Simulation summary

Formula & System & Method & Remark & Result \\
\hline
Mo (110), bare & reaction Mo(C6H6)2 → C12H11Mo* + H* (by C-H scission) at a full inhibitor layer of (dimethylamino)trimethylsilane (bound by SiMe3(NMe2) → SiC5H14N* + ½ H2; 2.0 per nm²), 1.54 nm² supercell & optB88-vdW//r2SCAN+rVV10 & not checked against measurements; a structure isn't fully relaxed; the inhibitors move aside, over an unknown barrier & adsorbed-product state energy with respect to the isolated reactants -0.69 eV \\
unsupported 5-cation-layer Hf$_{0.5}$Zr$_{0.5}$O$_{2}$ ($\bar{1}$11) slab cleaved from the monoclinic P21/c phase & Hf and Zr ordered on alternate planes, bare slab biaxially strained by +1.5% & r2SCAN+rVV10 & the same calculation in HSE06 missed its lab check; the k-mesh can miss a band edge & IP (bulk VBM, average of both sides) 7.11 eV \\